Simulation summary

With r2SCAN, we obtain for YMg3Ag2 (space group P63/mmc) a n(Y 4d) per atom summed over filled states of 2.5, an occupied Y 4d band center relative to the Fermi level of -1.55 eV, a n(Ag 4d) per atom summed over filled states of 9.8 and an occupied Ag 4d band center relative to the Fermi level of -5.22 eV.
With r2SCAN+SOC, we obtain for TeSe2 (space group R-3m) a r2SCAN-calculated gap including spin-orbit effects of 0.16 eV.
With r2SCAN, we obtain for intermetallic YFe3Al9 (space group C2/m) a d_NN(Fe–Al) of 2.50 Å and a d_NN(Y–Al) of 3.06 Å.
With r2SCAN, we obtain for Sc3Ni2Ge4 (space group C2/m) an average Bader volume per Sc atom of 11.4 Å^3, an average Bader volume per Ni atom of 14.1 Å^3 and an average Bader volume per Ge atom of 21.6 Å^3.
With HSE06, we obtain for nickel protactinium oxide (NiPa4O10) (space group P-1) a maximum absolute local magnetic moment on Ni (atomic-sphere integration) of 1.02 μ_B and a maximum absolute local magnetic moment on Pa (atomic-sphere integration) of 0.51 μ_B.
With r2SCAN, we obtain for CeIr2B2C (space group I4/mmm) a stiffness coefficient c11 of 352 GPa, a stiffness coefficient c12 of 185 GPa, a stiffness coefficient c13 of 179 GPa, a stiffness coefficient c33 of 353 GPa, a stiffness coefficient c44 of 49.6 GPa and a stiffness coefficient c66 of 166 GPa.
Calculations on V2IrSi (space group Immm) with r2SCAN yield a CIELAB lightness of 79, an a* of 1, a b* value of 0.00 and a chroma C* of 1.
Calculations on ErIBr2 (space group C2/m) with r2SCAN+rVV10 yield an in-plane m_e* of 0.79 m0, an electron DOS effective mass of 0.90 m0, a 300 K effective density of conduction-band states N_C of 2.1e+19 cm⁻³, a ΔE to next CB of 0.38 eV, a hole mass of 1.3 m0 and a m_h* (∥ layers) of 1.7 m0.
Calculations on BaNiSbH2 (space group P63/mmc) with r2SCAN yield a λ_dip (reflectance) of 400 nm and a reflectance R(λ_dip) of 20 %.
With r2SCAN, we obtain for Y3PtGa3 (space group C2/m) an Y 4d PDOS at E_F (states/eV/Y atom) of 0.64, a Pt 5d PDOS at E_F (states/eV/Pt atom) of 0.21, a Ga 4s PDOS at E_F (states/eV/Ga atom) of 0.016 and a Ga 4p PDOS at E_F (states/eV/Ga atom) of 0.30.
Calculations on potassium thallium osmium oxide (KTlOs2O8) (space group C2/m) with HSE06 yield a calculated band-gap energy of 1.77 eV.
With r2SCAN shifted to the HSE06 gap, we obtain for strontium nickel phosphide (SrNi2P3) (space group P2_1/c) a calculated absorption onset relative to the band gap of 0.12 eV, a direct-transition absorption onset at α = 10 × 10⁴ cm⁻¹ of 0.73 eV, a direct absorption coefficient at 589 nm of 42 per μm and a theoretical maximum power conversion efficiency of a 0.5 μm thick solar cell from direct absorption of 9.1 %.